DFT results

| Crystal | Space group | System | Method | Remark | Isotropic hyperfine coupling constant of ⁶⁷Zn [MHz] | Axial hyperfine parameter b(⁶⁷Zn) (where A∥ = a + 2b) [MHz] |
|---|---|---|---|---|---|---|
| wurtzite ZnO | P63mc | Cu on Zn's site next to a vacancy of O, charge +2, spin 1/2, about Cs symmetry, nucleus: Zn with 4 O at 1.95 to 1.97 Å, 3.33 Å from the atom with the most spin, mean of 2 alike | r2SCAN on HSE06 geometries | the isotropic part lacks core polarization | -2.07 | 0.38 |
| monoclinic IGZO | P2/m | Zn vacancy paired with a substitutional Al impurity at the Ga site, Ga and Zn ordered in rows, charge -1, spin 1/2, about C1 symmetry, nucleus: Zn with 4 O at 1.97 to 1.99 Å, 1.99 Å from the atom with the most spin | DD-PBE0 on HSE06 geometries | this charge is never the stable one; the isotropic part lacks core polarization | -15.8 | -1.17 |